First-principles data

Task: estimate the HSE06 (partly with r2SCAN force constants) + T-matrix and Boltzmann transport result for carbon at the gallium position (C(Ga)) in zinc blende gallium(III) arsenide in F4̄3m, no. 216 (uncharged, spin moment 1 μ_B per defect, 1e20 defects per cm³) (remark: the same calculation in r2SCAN missed its lab check; leaves out scattering by the defect's spin or reorientation; the change in the bonds probably reaches beyond the atoms calculated; from a small supercell, whose images affect the defect strongly).
Answer: mean phonon-defect scattering rate τ⁻¹ at 0.5 THz from the mass perturbation V_M alone 0.0070 ns⁻¹, mean phonon-defect scattering rate τ⁻¹ at 1 THz from the mass perturbation V_M alone 0.12 ns⁻¹, mean phonon-defect scattering rate τ⁻¹ at 1.5 THz from the mass perturbation V_M alone 0.73 ns⁻¹, mean phonon-defect scattering rate τ⁻¹ at 2 THz from the mass perturbation V_M alone 4.0 ns⁻¹, mean phonon-defect scattering rate τ⁻¹ at 3 THz from the mass perturbation V_M alone 35 ns⁻¹ and mean phonon-defect scattering rate τ⁻¹ at 4 THz from the mass perturbation V_M alone 13 ns⁻¹

Task: estimate the r2SCAN + T-matrix and Boltzmann transport result for a substitutional rhodium dopant (Rh(Ge)) in diamond-cubic germanium (charge -1, defect conc. 1E20 cm-3, w/o free-carrier scattering) (remark: this method missed its lab check on dopants that give free carriers; rough, as its electronic state depends on the k-points).
Answer: mean phonon-defect scattering rate τ⁻¹ at 0.5 THz from the mass perturbation V_M alone 0.0019 ns⁻¹, mean phonon-defect scattering rate τ⁻¹ at 1 THz from the mass perturbation V_M alone 0.037 ns⁻¹, mean phonon-defect scattering rate τ⁻¹ at 1.5 THz from the mass perturbation V_M alone 0.30 ns⁻¹, mean phonon-defect scattering rate τ⁻¹ at 2 THz from the mass perturbation V_M alone 3.0 ns⁻¹, mean phonon-defect scattering rate τ⁻¹ at 3 THz from the mass perturbation V_M alone 4.2 ns⁻¹ and mean phonon-defect scattering rate τ⁻¹ at 4 THz from the mass perturbation V_M alone 1.5 ns⁻¹

Task: estimate the HSE06 (partly with r2SCAN force constants) + T-matrix and Boltzmann transport result for Au on Ga's site in wurtzite GaN in P63mc (charge +1, 3 unpaired electrons, no free-carrier scattering, 1e20 defects/cm³) (remark: the same calculation in r2SCAN missed its lab check on dopants that give free carriers; leaves out scattering by the defect's spin or reorientation; from a small supercell, whose images affect the defect strongly).
Answer: mean phonon-defect scattering rate τ⁻¹ at 1 THz from the mass perturbation V_M alone 0.17 ns⁻¹, mean phonon-defect scattering rate τ⁻¹ at 1.5 THz from the mass perturbation V_M alone 1.1 ns⁻¹, mean phonon-defect scattering rate τ⁻¹ at 2 THz from the mass perturbation V_M alone 4.9 ns⁻¹, mean phonon-defect scattering rate τ⁻¹ at 3 THz from the mass perturbation V_M alone 99 ns⁻¹, mean phonon-defect scattering rate τ⁻¹ at 4 THz from the mass perturbation V_M alone 83 ns⁻¹ and mean phonon-defect scattering rate τ⁻¹ at 6 THz from the mass perturbation V_M alone 34 ns⁻¹

Q: What does HSE06 (partly with r2SCAN force constants) + T-matrix and Boltzmann transport give for yttrium at the indium position (Y(In)) in bixbyite indium sesquioxide in Ia3̄, no. 206 (In position of site symmetry C2, charge state 0, defect density 1E20/cm³) (remark: the same calculation in r2SCAN missed its lab check)?
A: The mean phonon-defect scattering rate τ⁻¹ at 0.5 THz from the mass perturbation V_M alone is 0.00074 ns⁻¹, the mean phonon-defect scattering rate τ⁻¹ at 1 THz from the mass perturbation V_M alone is 0.012 ns⁻¹, the mean phonon-defect scattering rate τ⁻¹ at 1.5 THz from the mass perturbation V_M alone is 0.061 ns⁻¹, the mean phonon-defect scattering rate τ⁻¹ at 2 THz from the mass perturbation V_M alone is 0.21 ns⁻¹, the mean phonon-defect scattering rate τ⁻¹ at 3 THz from the mass perturbation V_M alone is 1.5 ns⁻¹ and the mean phonon-defect scattering rate τ⁻¹ at 4 THz from the mass perturbation V_M alone is 6.2 ns⁻¹.

Q: What does PBEsol (partly with r2SCAN force constants) + T-matrix and Boltzmann transport give for tungsten at the boron position (W(B)) in cubic boron nitride in F4̄3m, no. 216 (charge state +1, 2 unpaired electrons, free-carrier scattering neglected, defect concentration 1 × 10²⁰ cm⁻³) (remark: the same calculation in r2SCAN missed its lab check on dopants that give free carriers; leaves out scattering by the defect's spin or reorientation; from a small supercell, whose images affect the defect strongly)?
A: The mean phonon-defect scattering rate τ⁻¹ at 3 THz from the mass perturbation V_M alone is 10 ns⁻¹, the mean phonon-defect scattering rate τ⁻¹ at 4 THz from the mass perturbation V_M alone is 93 ns⁻¹, the mean phonon-defect scattering rate τ⁻¹ at 6 THz from the mass perturbation V_M alone is 480 ns⁻¹, the mean phonon-defect scattering rate τ⁻¹ at 8 THz from the mass perturbation V_M alone is 110 ns⁻¹, the mean phonon-defect scattering rate τ⁻¹ at 12 THz from the mass perturbation V_M alone is 54 ns⁻¹ and the mean phonon-defect scattering rate τ⁻¹ at 16 THz from the mass perturbation V_M alone is 58 ns⁻¹.

Q: What does PBEsol (partly with r2SCAN force constants) + T-matrix and Boltzmann transport give for beryllium at the carbon position (Be(C)) in 3C-silicon carbide (charge q = 0, 2S = 2, n_def = 1×10²⁰ cm⁻³) (remark: the same calculation in r2SCAN missed its lab check; leaves out scattering by the defect's spin or reorientation; from a small supercell, whose images affect the defect strongly)?
A: The mean phonon-defect scattering rate τ⁻¹ at 2 THz from the mass perturbation V_M alone is 0.00084 ns⁻¹, the mean phonon-defect scattering rate τ⁻¹ at 3 THz from the mass perturbation V_M alone is 0.0044 ns⁻¹, the mean phonon-defect scattering rate τ⁻¹ at 4 THz from the mass perturbation V_M alone is 0.015 ns⁻¹, the mean phonon-defect scattering rate τ⁻¹ at 6 THz from the mass perturbation V_M alone is 0.084 ns⁻¹, the mean phonon-defect scattering rate τ⁻¹ at 8 THz from the mass perturbation V_M alone is 0.38 ns⁻¹ and the mean phonon-defect scattering rate τ⁻¹ at 12 THz from the mass perturbation V_M alone is 0.41 ns⁻¹.

Q: What does PBEsol (partly with r2SCAN force constants) + T-matrix and Boltzmann transport give for boron at the antimony position (B(Sb)) in cubic aluminum antimonide (charge -2, defect conc. 1E20 cm-3, w/o free-carrier scattering) (remark: the same calculation in r2SCAN missed its lab check on dopants that give free carriers)?
A: The mean phonon-defect scattering rate τ⁻¹ at 0.5 THz from the mass perturbation V_M alone is 0.064 ns⁻¹, the mean phonon-defect scattering rate τ⁻¹ at 1 THz from the mass perturbation V_M alone is 1.0 ns⁻¹, the mean phonon-defect scattering rate τ⁻¹ at 1.5 THz from the mass perturbation V_M alone is 8.2 ns⁻¹, the mean phonon-defect scattering rate τ⁻¹ at 2 THz from the mass perturbation V_M alone is 33 ns⁻¹ and the mean phonon-defect scattering rate τ⁻¹ at 3 THz from the mass perturbation V_M alone is 140 ns⁻¹.

Q: What does r2SCAN + T-matrix and Boltzmann transport give for N on O's site in beta-Ga2O3 in C2/m (threefold (two tetrahedral Ga neighbors) O site, charge +1, N relaxed off the site, no free-carrier scattering, 1e20 defects/cm³) (remark: this method missed its lab check on dopants that give free carriers)?
A: The mean phonon-defect scattering rate τ⁻¹ at 1.5 THz from the mass perturbation V_M alone is 0.00029 ns⁻¹, the mean phonon-defect scattering rate τ⁻¹ at 2 THz from the mass perturbation V_M alone is 0.0010 ns⁻¹, the mean phonon-defect scattering rate τ⁻¹ at 3 THz from the mass perturbation V_M alone is 0.0050 ns⁻¹, the mean phonon-defect scattering rate τ⁻¹ at 4 THz from the mass perturbation V_M alone is 0.019 ns⁻¹ and the mean phonon-defect scattering rate τ⁻¹ at 6 THz from the mass perturbation V_M alone is 0.92 ns⁻¹.